r²SCAN+U predicts that CuTa$_{16}$Mo$_7$O$_{48}$ (space group P1) (remark: the magnetic order is undecided) has a maximum atomic magnetic moment μ$_{max}$ of 1.80 μB, a saturation magnetization of 0.04 T and an energy advantage of parallel spin alignment over the best alternative arrangement of -7 meV per magnetic atom.
r²SCAN+rVV10 predicts that CaPbN (space group P4/nmm) has an incompressibility of 42 GPa.
HSE06 gives Al$_5$As$_3$S$_3$ (space group I2$_1$2$_1$2$_1$) a computed min. direct gap of 2.62 eV and a computed E$_g$ (with SOC) of 2.50 eV.
r2SCAN gives Ag$_5$Ga$_4$Te$_9$ (space group C2) a volume per atom of 30.7 Å³/atom.
r2SCAN gives a (01$\bar{1}$3)-oriented CaPbMgTe$_3$ surface (space group P3m1) a γ$_{surf}$ of 0.33 J/m^2.
r2SCAN gives the (001) surface of FeIrSi (space group Pnma) a γ$_{surf}$ of 2.69 J/m^2.
r2SCAN predicts that a (011)-oriented Cu$_2$V$_6$O$_{15}$ surface (space group P$\bar{1}$) has a work function φ of 5.50 eV.
r2SCAN predicts that sodium disilicate (space group Pbcm) has a magnetization M of 0.00 μB/atom.
r2SCAN predicts that RbNaTiGeO$_5$ (space group Cmme) has an incompressibility of 83 GPa.
HSE06 predicts that Li$_6$O$_2$Te (space group Pmmn) has a volume per atom of 15.0 Å³/atom.
the study of a defect (r²SCAN, against HSE06's band edges, with one trapped carrier's self-interaction removed) gives a $\mathrm{Na_{i}}$ center in HfB$_2$O$_5$ (space group P2$_1$/c) a defect formation enthalpy at mid-gap E$_F$ under the growth conditions most favourable to the defect of 0.39 eV and an interstitial E$_f$ at E$_F$ = E$_g$/2 (elemental chemical potential) of -1.21 eV.
r²SCAN+rVV10 gives PdSiB2O6 (space group I-42d) a crystallographic density D$_x$ of 3.92 g/cm3, a signed distance to the hull of all other phases (positive above) of 72 meV atom⁻¹ and an atomisation energy per atom of 6.16 eV atom⁻¹.
r²SCAN+rVV10 predicts that KSiIO$_6$ (space group P312) has a ΔE$_f$ of -1.55 eV atom⁻¹.
a fit to the RPA's screening (on r²SCAN's bands) predicts that lithium metaaluminate (space group Fd$\bar{3}$m) has a reciprocal screening length of 1.49 Å⁻¹.
r²SCAN+rVV10 predicts that Li$_2$Ag$_8$Pb$_5$Mg$_5$S$_{20}$ (space group I$\bar{4}$) has a crystallographic density D$_x$ of 5.68 g/cm3, a signed distance to the hull of all other phases (positive above) of 94 meV atom⁻¹, an atomisation energy per atom of 3.52 eV atom⁻¹ and a DOS at E$_F$ of 0.26 per eV per atom.
r²SCAN+U predicts that CaFe$_{15}$InSi$_{15}$O$_{48}$ (space group P1) has a G-modulus of 43 GPa and an elastic modulus (E) of 112 GPa.
r²SCAN+rVV10 gives BiSnNb$_2$S$_4$ (space group P$\bar{3}$m1) (no spin) a computed bandgap of 0.00 eV.
r2SCAN gives LuNi$_3$B$_2$ (space group P6/mmm) a volume per atom of 10.7 Å³/atom.
r²SCAN+rVV10 predicts that NiTe3 (space group P-3m1) has an energy of exfoliation of 30.3 meV/Å² and an exfoliation energy E$_{exf}$ (dispersion term omitted) of 12.1 meV/Å².
r2SCAN gives a (110)-oriented TiPd$_2$ surface (space group I4/mmm) a γ$_{surf}$ of 1.64 J/m^2.
r2SCAN gives Ta$_5$MoTe$_4$ (space group Cmmm) a ρ(300 K) of 51.3 μΩ·cm.
r2SCAN predicts that Ca$_5$Ga$_{19}$Si (space group I4) has a ΔE$_f$ of -0.40 eV atom⁻¹.
HSE06 predicts that LuY$_3$O$_6$ (space group R$\bar{3}$) has a computed bandgap of 5.67 eV.
r2SCAN predicts that Bi2BeS4 (space group P21/c) has a crystallographic density D$_x$ of 5.42 g/cm3, a signed distance to the hull of all other phases (positive above) of 126 meV atom⁻¹ and an atomisation energy per atom of 3.41 eV atom⁻¹.